Simulation summary

Calculations on carbon-site sulfur (site 3 of 3) in Nb5TaC6 [R32] (1-in-12 replacement) with DFT (r2SCAN) yield an average DOS within approximately ±0.4 eV of the Fermi level of 0.453 states/eV per atom.
Calculations on Zn11HfMg [P-1] with MS-PBEl yield an average DOS within approximately ±0.4 eV of the Fermi level of 0.221 states/eV per atom.
With hybrid DFT (HSE06), we obtain for rhodium-site bismuth in L12 Rh3V (1-in-24 replacement) (remark: doubtful: the average over energy may be far from the value at the Fermi level itself, and can even change the other way) an average DOS within approximately ±0.4 eV of the Fermi level of 0.453 states/eV per atom.
With hybrid DFT (HSE06), we obtain for a neutral missing tungsten atom in Ni2Pt2W [C2/m] (calculated in a cell of 30 atoms) an average DOS within approximately ±0.4 eV of the Fermi level of 0.632 states/eV per atom.
Calculations on BiNbTi5Zr [Amm2] with r2SCAN+SOC yield an average DOS within approximately ±0.4 eV of the Fermi level of 1.118 states/eV per atom.
Calculations on MnB2 [P6/mmm] with DFT (PBEsol) (remark: not the ground state) yield an average DOS within approximately ±0.4 eV of the Fermi level of 0.362 states/eV per atom, a spin polarization around the Fermi energy of -3.01 % and a highest spin moment of any atom of 1.707 μB. In experiments on it, the ordered moment is 2.6 μB (for Mn, 77 K).
Calculations on a neutral missing silicon atom (site 3 of 7) in Ti7TaSi7Ge [Pm] (calculated in a cell of 32 atoms) with optB88-vdW yield an average DOS within approximately ±0.4 eV of the Fermi level of 0.648 states/eV per atom.
Calculations on palladium-site silver in SnNi2Pd [P4/mmm] (1-in-8 replacement) with DFT (PBEsol) (remark: doubtful: the average over energy may be far from the value at the Fermi level itself, and can even change the other way) yield an average DOS within approximately ±0.4 eV of the Fermi level of 0.590 states/eV per atom.
With DFT (PBEsol), we obtain for germanium-site manganese in Ni2Ge [P63/mmc] (1-in-12 replacement) an average DOS within approximately ±0.4 eV of the Fermi level of 0.588 states/eV per atom, a spin polarization around the Fermi energy of 0.59 %, a total spin magnetic moment of the cell of 4.629 μB and a highest spin moment of any atom of 3.402 μB.
Calculations on nickel-site zinc in NiCr3 [Pm-3n] (1-in-8 replacement) with MS0 yield an average DOS within approximately ±0.4 eV of the Fermi level of 1.262 states/eV per atom.
Calculations on a neutral missing fluorine atom (site 2 of 3) in InPtF6 [P-1] (calculated in a cell of 32 atoms) with DFT (PBEsol) (remark: doubtful: the average over energy may be far from the value at the Fermi level itself, and can even change the other way) yield an average DOS within approximately ±0.4 eV of the Fermi level of 0.278 states/eV per atom.
Calculations on scandium-site zirconium in AlNb2Sc [P4/mmm] (1-in-8 replacement) with DFT (r2SCAN) yield an average DOS within approximately ±0.4 eV of the Fermi level of 0.819 states/eV per atom.
With SCAN, we obtain for tin-site antimony (site 3 of 6) in Sn6GeSi5 [Pm] (1-in-12 replacement) an average DOS within approximately ±0.4 eV of the Fermi level of 0.212 states/eV per atom.
Calculations on Zn2Pd8Se [P4/mmm] with BEEF-vdW yield an average DOS within approximately ±0.4 eV of the Fermi level of 0.661 states/eV per atom.
With PBEsol+U, we obtain for carbon-site nitrogen in AlTi2C MAX phase (1-in-8 replacement) an average DOS within approximately ±0.4 eV of the Fermi level of 0.374 states/eV per atom.
Calculations on Ga substituting for Si (next to 7 Co and 1 Pt) in Co3Pt2NiSi3 [P3m1] (1 in 12) with DFT (r2SCAN) yield an average DOS within approximately ±0.4 eV of the Fermi level of 0.648 states/eV per atom.